Calculated properties

FrH2Cl3 (C2/c) by HSE06 → calculated minimum vertical gap between the valence and conduction bands 6.56 eV, calculated SOC-corrected band gap 6.55 eV, calculated direct band gap with SOC 6.55 eV
YMg4Au5 (P4/mmm, #123) by r2SCAN → shortest Mg–Au distance 2.84 Å, shortest Y–Au distance 3.06 Å